Calculated properties

Q: What does DFT (r2SCAN) give for PbTm2S4 [Pnma]?
A: The d_NN(Tm–S) is 2.65 Å and the d_NN(Pb–S) is 3.01 Å.